Computed values

According to PBEsol on r2SCAN geometries, Sb impurity in zirconium diboride (ZrB2) (P6/mmm, No. 191) (rich limits from the elemental reference phases or the onset of spontaneous vacancy formation, neglecting secondary compound phases) (remark: not checked against measurements; may not be converged with the cell's size; this route is in doubt) has an equilibrium activation energy for diffusion by the interstitial mechanism, relative to its most stable site (Zr-rich limit) of 10.25 eV and an equilibrium activation energy for diffusion by the interstitial mechanism, relative to its most stable site (B-rich limit) of 11.86 eV. At the PBEsol on r2SCAN geometries level, Zn impurity in vanadium nitride (VN) (P-6m2, No. 187) (rich limits from the elemental reference phases or the onset of spontaneous vacancy formation, neglecting secondary compound phases) (remark: not checked against measurements; a structure wasn't relaxed in its final electronic state) shows an equilibrium activation energy for diffusion by the interstitial mechanism, relative to its most stable site (V-rich limit) of 7.52 eV and an equilibrium activation energy for diffusion by the interstitial mechanism, relative to its most stable site (N-rich limit) of 10.28 eV. According to r2SCAN, Ta impurity in niobium nitride (NbN) (P-6m2, No. 187) (rich limits from the elemental reference phases or the onset of spontaneous vacancy formation, neglecting secondary compound phases) (remark: not checked against measurements; the whole cell distorts, so it may depend on the cell's size; this route is in doubt) has an equilibrium activation energy for diffusion by the interstitial mechanism, relative to its most stable site (Nb-rich limit) of 14.28 eV and an equilibrium activation energy for diffusion by the interstitial mechanism, relative to its most stable site (N-rich limit) of 16.93 eV. At the optB86b-vdW on r2SCAN geometries level, Fe impurity in tantalum nitride (TaN) (P-62m, No. 189) (rich limits from the elemental reference phases or the onset of spontaneous vacancy formation, neglecting secondary compound phases) (remark: not checked against measurements; may not be converged with the cell's size; this route is in doubt) shows an equilibrium activation energy for diffusion by the interstitial mechanism, relative to its most stable site (Ta-rich limit) of 4.97 eV and an equilibrium activation energy for diffusion by the interstitial mechanism, relative to its most stable site (N-rich limit) of 7.65 eV. At the RPBE on r2SCAN geometries level, Pd impurity in hafnium carbide (HfC) (Fm-3m, No. 225) (rich limits from the elemental reference phases or the onset of spontaneous vacancy formation, neglecting secondary compound phases) (remark: not checked against measurements) shows an equilibrium activation energy for diffusion by the interstitial mechanism, relative to its most stable site (Hf-rich limit) of 6.04 eV and an equilibrium activation energy for diffusion by the interstitial mechanism, relative to its most stable site (C-rich limit) of 5.48 eV. At the optB86b-vdW on r2SCAN geometries level, Fe impurity in iridium oxide (IrO2) (P4_2/mnm, No. 136) (rich limits from the elemental reference phases or the onset of spontaneous vacancy formation, neglecting secondary compound phases) (remark: not checked against measurements) shows an equilibrium activation energy for diffusion by the interstitial mechanism, relative to its most stable site (Ir-rich limit) of 3.66 eV and an equilibrium activation energy for diffusion by the interstitial mechanism, relative to its most stable site (O-rich limit) of 6.50 eV. According to optB86b-vdW on r2SCAN geometries, Mo impurity in titanium monosilicide (TiSi) (Pnma, No. 62) (rich limits from the elemental reference phases or the onset of spontaneous vacancy formation, neglecting secondary compound phases) (remark: not checked against measurements) has an equilibrium activation energy for diffusion by the interstitial mechanism, relative to its most stable site (Ti-rich limit) of 4.89 eV and an equilibrium activation energy for diffusion by the interstitial mechanism, relative to its most stable site (Si-rich limit) of 6.44 eV. At the r2SCAN level, dissolved Os in Ni2Si (Pnma) (rich limits set by the pure elements or spontaneous vacancies, ignoring other compounds) (remark: not checked against measurements) shows an equilibrium activation energy for diffusion by the interstitial mechanism, relative to its most stable site (Ni-rich limit) of 5.09 eV and an equilibrium activation energy for diffusion by the interstitial mechanism, relative to its most stable site (Si-rich limit) of 5.88 eV. At the optB86b-vdW on r2SCAN geometries level, Os impurity in tungsten mononitride (WN) (Pm-3m, No. 221) (rich limits from the elemental reference phases or the onset of spontaneous vacancy formation, neglecting secondary compound phases) (remark: not checked against measurements; a lower, disordered structure isn't counted; a lower resting form isn't counted; this route is in doubt) shows an equilibrium activation energy for diffusion by the interstitial mechanism, relative to its most stable site (W-rich limit) of 5.50 eV and an equilibrium activation energy for diffusion by the interstitial mechanism, relative to its most stable site (N-rich limit) of 6.58 eV. At the optB86b-vdW on r2SCAN geometries level, Nb impurity in molybdenum mononitride (MoN) (Pnma, No. 62) (rich limits from the elemental reference phases or the onset of spontaneous vacancy formation, neglecting secondary compound phases) (remark: not checked against measurements; the perfect host can distort, which makes this less sure; this route is in doubt) shows an equilibrium activation energy for diffusion by the interstitial mechanism, relative to its most stable site (Mo-rich limit) of 10.62 eV and an equilibrium activation energy for diffusion by the interstitial mechanism, relative to its most stable site (N-rich limit) of 11.69 eV. According to r2SCAN, dissolved Pd in Mo2C (Pbcn) (rich limits set by the pure elements or spontaneous vacancies, ignoring other compounds) (remark: not checked against measurements) has an equilibrium activation energy for diffusion by the interstitial mechanism, relative to its most stable site (Mo-rich limit) of 4.66 eV and an equilibrium activation energy for diffusion by the interstitial mechanism, relative to its most stable site (C-rich limit) of 4.92 eV. At the r2SCAN level, dissolved Ga in Ti2N (P42/mnm) (rich limits set by the pure elements or spontaneous vacancies, ignoring other compounds) (remark: not checked against measurements) shows an equilibrium activation energy for diffusion by the interstitial mechanism, relative to its most stable site (Ti-rich limit) of 1.64 eV and an equilibrium activation energy for diffusion by the interstitial mechanism, relative to its most stable site (N-rich limit) of 2.99 eV. According to r2SCAN, dissolved Ni in RuSi (Pm-3m) (rich limits set by the pure elements or spontaneous vacancies, ignoring other compounds) (remark: not checked against measurements) has an equilibrium activation energy for diffusion by the interstitial mechanism, relative to its most stable site (Ru-rich limit) of 5.57 eV and an equilibrium activation energy for diffusion by the interstitial mechanism, relative to its most stable site (Si-rich limit) of 5.76 eV. According to r2SCAN, Sb impurity in trimolybdenum silicide (Mo3Si) (Pm-3n, No. 223) (rich limits from the elemental reference phases or the onset of spontaneous vacancy formation, neglecting secondary compound phases) (remark: not checked against measurements) has an equilibrium activation energy for diffusion by the interstitial mechanism, relative to its most stable site (Mo-rich limit) of 10.34 eV and an equilibrium activation energy for diffusion by the interstitial mechanism, relative to its most stable site (Si-rich limit) of 9.02 eV. At the optB86b-vdW on r2SCAN geometries level, In impurity in zirconium carbide (ZrC) (Fm-3m, No. 225) (rich limits from the elemental reference phases or the onset of spontaneous vacancy formation, neglecting secondary compound phases) (remark: not checked against measurements) shows an equilibrium activation energy for diffusion by the interstitial mechanism, relative to its most stable site (Zr-rich limit) of 7.33 eV and an equilibrium activation energy for diffusion by the interstitial mechanism, relative to its most stable site (C-rich limit) of 7.60 eV. At the PBEsol on r2SCAN geometries level, dissolved Ta in Ni3Si (Pm-3m) (rich limits set by the pure elements or spontaneous vacancies, ignoring other compounds) (remark: not checked against measurements; a lower, disordered structure isn't counted; this route is in doubt) shows an equilibrium activation energy for diffusion by the interstitial mechanism, relative to its most stable site (Ni-rich limit) of 7.50 eV and an equilibrium activation energy for diffusion by the interstitial mechanism, relative to its most stable site (Si-rich limit) of 5.83 eV.